Computed values

a shorted capacitor of polar (Pca21) Hf0.5Zr0.5O2 (001) between Ti-ended TiN(111) electrodes, 4 cation planes thick, ordered alloy, rock-salt TiN strained to fit the film, abrupt single-domain model, polarization counted from cubic fluorite, polarity named as it started, at the interface that the polarization points toward by r²SCAN+rVV10 (remark: not checked against measurements; the film didn't stay uniform, so its phase and any polarization are only the starting ones; the film reconstructed here) => areal density of contacts between oxygen in the film and titanium in the electrode 22.7 per nm², shortest contact distance between film O and electrode Ti atoms 2.08 Å, average O(film)–Ti(electrode) contact distance 2.18 Å, areal density of contacts between hafnium in the film and titanium in the electrode 12.6 per nm², shortest contact distance between film Hf and electrode Ti atoms 2.87 Å, average Hf(film)–Ti(electrode) contact distance 3.27 Å
wurtzite-type Zn₀.₆₇Mg₀.₃₃O(0001) capacitor with N-terminated TiN(111) electrodes at zero bias, 8 cation planes thick, ordered alloy with zigzag chains of the rarer cation, rock-salt TiN strained to fit the film, abrupt single-domain model, at the interface that the polarization points away from by r²SCAN+rVV10 (remark: not checked against measurements; the electrode is strained by up to 6.1%; an electrode reconstructed) => areal density of contacts between oxygen in the film and titanium in the electrode 11.0 per nm², shortest contact distance between film O and electrode Ti atoms 2.00 Å, average O(film)–Ti(electrode) contact distance 2.13 Å, areal density of contacts between zinc in the film and titanium in the electrode 7.3 per nm², shortest contact distance between film Zn and electrode Ti atoms 2.76 Å, average Zn(film)–Ti(electrode) contact distance 2.79 Å
metal–ferroelectric–metal stack (P4mm KNbO₃ (001) film, TiC (001) electrodes, short-circuited), 17 cation planes thick, ending in NbO2, rock-salt TiC strained to fit the film, abrupt single-domain model, at the interface that the polarization points away from by r²SCAN+rVV10 (remark: not checked against measurements; the electrode is strained by up to 8.1%) => areal density of contacts between oxygen in the film and titanium in the electrode 12.7 per nm², shortest contact distance between film O and electrode Ti atoms 2.21 Å, average O(film)–Ti(electrode) contact distance 2.21 Å, areal density of contacts between niobium in the film and carbon in the electrode 6.3 per nm², shortest contact distance between film Nb and electrode C atoms 2.22 Å, average Nb(film)–C(electrode) contact distance 2.22 Å
metal–ferroelectric–metal stack (P4mm KNbO₃ (001) film, TiN (001) electrodes, short-circuited), 17 cation planes thick, ending in NbO2, rock-salt TiN strained to fit the film, abrupt single-domain model, at the interface that the polarization points away from by r²SCAN+rVV10 (remark: not checked against measurements; the electrode is strained by up to 6.0%) => areal density of contacts between oxygen in the film and titanium in the electrode 12.7 per nm², shortest contact distance between film O and electrode Ti atoms 2.11 Å, average O(film)–Ti(electrode) contact distance 2.11 Å, areal density of contacts between niobium in the film and nitrogen in the electrode 6.3 per nm², shortest contact distance between film Nb and electrode N atoms 2.27 Å, average Nb(film)–N(electrode) contact distance 2.27 Å
short-circuited TiC(111)/Hf₀.₅Zr₀.₅O₂(001)/TiC(111) capacitor with a polar Pca2_1 film and Ti-terminated electrodes, 8 cation planes thick, ordered alloy, rock-salt TiC strained to fit the film, abrupt single-domain model, polarization counted from cubic fluorite, at the interface that the polarization points away from by r²SCAN+rVV10 (remark: not checked against measurements; the film became distorted at an interface) => areal density of contacts between oxygen in the film and titanium in the electrode 22.7 per nm², shortest contact distance between film O and electrode Ti atoms 2.09 Å, average O(film)–Ti(electrode) contact distance 2.17 Å, areal density of contacts between hafnium in the film and titanium in the electrode 11.4 per nm², shortest contact distance between film Hf and electrode Ti atoms 2.95 Å, average Hf(film)–Ti(electrode) contact distance 3.37 Å
short-circuited TiN(111)/HfO₂(001)/TiN(111) capacitor with a polar Pca2_1 film and Ti-terminated electrodes, 4 cation planes thick, rock-salt TiN strained to fit the film, abrupt single-domain model, polarization counted from cubic fluorite, at the interface that the polarization points toward by r²SCAN+rVV10 (remark: not checked against measurements) => areal density of contacts between oxygen in the film and titanium in the electrode 12.7 per nm², shortest contact distance between film O and electrode Ti atoms 1.98 Å, average O(film)–Ti(electrode) contact distance 2.12 Å, areal density of contacts between hafnium in the film and titanium in the electrode 28.0 per nm², shortest contact distance between film Hf and electrode Ti atoms 2.85 Å, average Hf(film)–Ti(electrode) contact distance 3.30 Å